DFT results

* electron-impact ion-pair formation from gas-phase RhOBr2 giving RhOBr⁺ and Br⁻: ωB97M-V//ωB97X-D3(BJ) (remark: not checked against measurements; a ground state's spin is unsure) thermochemical threshold E_th(0 K) 8.70 eV